r²SCAN with HSE06 band edges gives the P_i defect in trigonal yttrium oxyfluoride (remark: a lower state may be missing; an unsure finite-size correction; the host's gap may be too narrow) a (3+/+) transition level above the valence band of 3.48 eV and a (3+/+) transition level below the conduction band of 3.16 eV. HSE gives the K_W defect in 2H-tungsten diselenide (remark: not converged with the cell's size) a (0/-) acceptor level above the valence band of 0.48 eV and a (0/-) acceptor level below the conduction band of 1.03 eV.